DFT results

HSE12 run on LiIn2SbS2 (I-4m2) finished: calculated bandgap = 0.92 eV